Simulation summary

1. chalcopyrite ZnSiAs₂, Pb_Zn, substituted fraction x = 1/10: HSE06 lattice constant a 5.702 Å, c 10.95 Å, average bond length at the dopant site (4 nearest neighbors) 2.837 Å, per-atom volume change ΔV/V_0 2.670 %
2. HPbOI (space group C2/m, #12), neutral V_H, 32-atom simulation cell: mBEEF theoretical widest band gap in the vicinity of the Fermi level 2.610 eV, theoretical E_gap (HOMO-LUMO) 0.000 eV